{"formula": "O on N's site in a stack of monoclinic HfO2(010) between TiN(001) electrodes with 3.7 more O per nm²", "case": "electrode surface layer at interface 1, local coordination 5×Ti, areal concentration 9.4×10¹³ cm⁻²", "xc": "DFT-r2SCAN", "remark": "one site in one model; not checked against measurements", "E_form (EF = electrode Fermi level, μ referenced to molecular O2 and N2) [eV]": -2.37}
{"formula": "interstitial F in a stack of orthorhombic Hf0.5Zr0.5O2 between TiN(111) electrodes with 5.6 more O per nm²", "case": "2.1 Å from the electrode's outer plane at interface 2, 6.3×10¹³ per cm²", "xc": "DFT-PBEsol", "remark": "one site in one model; not checked against measurements", "defect formation energy at the electrode Fermi level, referenced to F2 molecules [eV]": -3.73}
{"formula": "oxygen vacancy defect in an amorphous ZrO2 capacitor with top and bottom TiN(001) electrodes and 5.2 more oxygen atoms per nm²", "case": "N = 8.6×10¹³ cm⁻², a-ZrO2 site coordinated to 3 Zr, 3.9 Å from the electrode's outermost plane at interface 2", "xc": "DFT-HSE06", "remark": "one site in one model; the defect moves or rebonds away from this site; includes another atom's leaving its site; includes a wider rearrangement of the stack; not checked against measurements", "defect formation energy at the electrode Fermi level, referenced to O2 molecules [eV]": 3.23, "energy to scavenge this O into the electrode by exchange with an inner N, which moves towards or into the interface (ΔE < 0 favourable) [eV]": 3.06, "gettering energy of this site's O at pre-existing N vacancies in the electrode (negative = favorable) [eV]": -1.11, "energy to move O from this site to the nearer interface (negative if favorable) [eV]": 2.00}
{"formula": "interstitial O in a stack of monoclinic HfO2(010) between W(110) electrodes with 5.6 more O per nm²", "case": "d = 1.3 Å from the electrode's outermost plane, interface 2, 9.4×10¹³ cm^-2", "xc": "DFT-r2SCAN", "remark": "one site in one model; not checked against measurements", "defect formation energy at the electrode Fermi level, referenced to O2 molecules [eV]": -3.87}
{"formula": "oxygen vacancy in an O-excess (6.2 nm⁻²) stack of amorphous Al2O3 between Mo(110) electrodes", "case": "N = 8.9×10¹³ cm⁻², a-Al2O3 site coordinated to 3 Al, 6.0 Å from the electrode's outermost plane at interface 1", "xc": "DFT-r2SCAN", "remark": "one site in one model; includes a wider rearrangement of the stack; a lone defect's would differ; not checked against measurements", "defect formation energy at the electrode Fermi level, referenced to O2 molecules [eV]": 5.54, "ΔE_scav for O from this site to an interstitial position in the bulk-like part of the electrode (< 0 favourable) [eV]": 4.41, "energy to move O from this site to the nearer interface (negative if favorable) [eV]": 0.77}
{"formula": "aluminum on tantalum's site in a stack of monoclinic HfO2(001) sandwiched between TaN(001) electrodes", "case": "interface 1, electrode-side interfacial plane, coordination 4 N + 1 O, 7.5×10^13 cm^-2", "xc": "DFT-HSE06", "remark": "one site in one model; includes a wider rearrangement of the stack; a hybrid's energy for a metal is a doubtful reference; not checked against measurements", "formation energy at the electrode's Fermi level (against fcc Al and bcc Ta) [eV]": -0.03}
{"formula": "interstitial O in a stack of monoclinic HfO2(010) between Mo(110) electrodes with 5.6 more O per nm²", "case": "6.4 Å from the electrode's outer plane at interface 1, in the monoclinic HfO2, 9.4×10¹³ per cm²", "xc": "LAK", "remark": "one site in one model; the defect moves or rebonds away from this site; includes a wider rearrangement of the stack; a lone defect's would differ; only one void was searched; not checked against measurements", "defect formation energy at the electrode Fermi level, referenced to O2 molecules [eV]": -2.09}